First-principles data

[PBEsol ΔSCF on r²SCAN+rVV10 geometries] 2×1-reconstructed Si(100) slab with both atoms of every dimer singly H-terminated, Sb atom (in C4H10O2Sb; bonded to 2 O, and to Si of the surface) of the adsorbed product of the step Si-H* + Sb(OEt)3 → Si-Sb(OEt)2* + EtOH, coverage = 0.85/nm2 (remark: its lab check passed, but had no case like this; its calibration, in a metal, may not carry over; the product may have lower forms; less sure, as electrons probably drifted into a level that the hole pulls down): Sb 3d5/2 BE (vs. E_vac of the adsorbate-free surface, one-point calibration to experiment) = 533.87 eV